an O vacancy near the interface of amorphous Al2O3 on amorphous InGaZn4O7, 2.6 Å into the amorphous InGaZn4O7 from interface 2, at a site bonded to 3 In
functional: hybrid DFT (HSE06)
remark: one site in one model; a metastable level; the glass itself may hold the carrier; this method missed its lab check
transition level above valence band of amorphous InGaZn4O7 (+1/0): 2.38 eV
transition level below conduction band of amorphous InGaZn4O7 (+1/0): 0.09 eV
transition level above valence band of amorphous Al2O3 (+1/0): 2.55 eV
transition level below conduction band of amorphous Al2O3 (+1/0): 2.89 eV

an O vacancy with added 2 H near the interface of amorphous HfO2 on amorphous InGaZn4O7, 0.2 Å into the amorphous HfO2 from interface 1
functional: HISS
remark: one site in one model; one charge is only metastable; a nearby site is lower; a lower state of another sort isn't counted; includes a wider rearrangement of the stack; the same calculation in HSE06 missed its lab check
transition level above valence band of amorphous InGaZn4O7 (+2/+1): 6.92 eV
transition level above valence band of amorphous InGaZn4O7 (+2/0): 4.33 eV